Calculated properties

GaSe2V (R-3m) / AM05 / calculated bandgap energy: 0.00 eV
Hf2NbVN4 (P-1), P-1 order with 80% unlike pairs / r2SCAN+SOC / calculated bandgap energy: 0.00 eV
Cs2PdS2 (Immm), in the unit cell of Cs2PdSe2 / HSE06 / calculated bandgap energy: 2.12 eV
C14H10N2 (P21/c), at 0.5 GPa / SCAN+rVV10 / calculated bandgap energy: 2.68 eV
Pb4SSe3 (R-3m) / HSE06 / calculated bandgap energy: 0.82 eV
InGaB2As4 (P1), on the lattice of InGaB2P4 / HSE06 / calculated bandgap energy: 0.63 eV
Nb2NiV (Ama2), uniaxial [010] strain of +1.6% / r2SCAN / calculated bandgap energy: 0.00 eV
S6SnZr2 (P-3m1) / HSE06 / calculated bandgap energy: 1.73 eV
FeMnZn4 (Immm), +3.38% [100]/[001] shear strain / HISS / calculated bandgap energy: 0.00 eV
CNS2Y4 (P2/m), -0.8% (001) biaxial strain / LDA / calculated bandgap energy: 0.00 eV
CaI6KNaSr (R3), [11-20] axis strained by +2%, remaining dimensions unchanged / HSE06 / calculated bandgap energy: 5.13 eV
MoPtSe3Te (Cm) / PBEsol+DMFT / calculated bandgap energy: 0.00 eV
Bi4Sb2Te9 (Cm) / HLE16 / calculated bandgap energy: 0.78 eV
Al5As4InP2 (P3m1) / PBE0 / calculated bandgap energy: 2.92 eV
Al4FeMn3 (P4/mmm), uniaxial [001] strain of -4.5% / PBEsol / calculated bandgap energy: 0.00 eV
Li2PtH6 (Fm-3m), +1% uniaxial strain along [110] / DD-RSH-CAM / calculated bandgap energy: 4.60 eV